Calculated properties

When GdInO3 (Pnma) (temperature: 300) is calculated with Boltzmann equation in r²SCAN, the average frequency-normalised phonon broadening at 300 K at the r2SCAN level is 7.3 % and the wave-like tunneling fraction of the lattice thermal conductivity at 300 K calculated with r2SCAN is 33.48 %.